DFT results

* 1T-NbS2 (P-3m1), Ge substituting for Nb, 1 in 9: r²SCAN+SOC DOS near E$_{F}$ (about ±0.4 eV) 0.456 states/eV per atom
* 1T-SiTe2 (P-3m1), Re substituting for Si, 25% Re: OFR2 DOS near E$_{F}$ (about ±0.4 eV) 0.656 states/eV per atom
* SrRhGa$_{6}$ (P4/mmm, No. 123): TM DOS near E$_{F}$ (about ±0.4 eV) 0.343 states/eV per atom
* TaNb3Al12 (P2/m), neutral Nb-on-Al antisite (site 6 of 6), 32-atom cell: BEEF-vdW DOS near E$_{F}$ (about ±0.4 eV) 0.259 states/eV per atom
* Nb$_{5}$Se$_{4}$ (I4/m, No. 87), niobium-site lutetium (12-fold site), 1 in 15: hybrid DFT (HSE06) DOS near E$_{F}$ (about ±0.4 eV) 0.439 states/eV per atom
* CsAgCl3 (I4/mmm), neutral Ag vacancy (4-fold site), 40-atom cell: DFT-PBEsol DOS near E$_{F}$ (about ±0.4 eV) 0.250 states/eV per atom
* Ti$_{2}$InAl (P4/mmm, No. 123): DFT (LDA) DOS near E$_{F}$ (about ±0.4 eV) 0.848 states/eV per atom
* PtAu$_{3}$B$_{4}$ (C222, No. 21): MVS DOS near E$_{F}$ (about ±0.4 eV) 0.253 states/eV per atom